Computed values

DFT-r2SCAN predicts that monoclinic AuRhMg4 [P2/m] has a volume of 17.6 Å³ per atom.
DFT-PBEsol predicts that monoclinic Ga2Ba3Si4 [C2/m] has a density of states within about 0.4 eV of the Fermi level of 0.434 states/eV per atom.